First-principles data

Compound; Symmetry; Case; Functional; Average Mössbauer isomer shift (IS) referenced to a source in a matrix of SmPd3 [mm/s]
SmGd3Al4O12; Pm; 155Gd Mössbauer spectrum; r²SCAN; 0.56
monoclinic Gd4BC2Br3; P21/m; 155Gd Mössbauer spectroscopy; r²SCAN; 0.47
Gd2Co7B3; P6/mmm; 155Gd Mössbauer spectrum; r²SCAN; 0.20
Gd3PuB24; P4/mmm; 155Gd Mössbauer spectrum; r²SCAN; 0.91
orthorhombic Gd5Sn4; Pnma; 155Gd Mössbauer spectroscopy; r²SCAN; 0.49
triclinic BaSrGdNbO6; P-1; 155Gd Mössbauer spectroscopy; r²SCAN; 0.44
Gd2GeO4(CO3); P-1; 155Gd Mössbauer spectrum; r²SCAN; 0.58
trigonal Rb2Gd2Te3S; P3m1; 155Gd Mössbauer spectroscopy; r²SCAN+rVV10; 0.54
orthorhombic CaGd2O4; Pnma; 155Gd Mössbauer spectroscopy; r²SCAN; 0.46
monoclinic Gd3YAl4O12; Pm; 155Gd Mössbauer spectroscopy; r²SCAN; 0.55
Rb2Gd4Cu4S9; C2/m; 155Gd Mössbauer spectrum; r²SCAN; 0.54
orthorhombic Gd2TeO6; P212121; 155Gd Mössbauer spectroscopy; r²SCAN; 0.54
hexagonal GdRh3; P63/mmc; 155Gd Mössbauer spectroscopy; r²SCAN; 0.28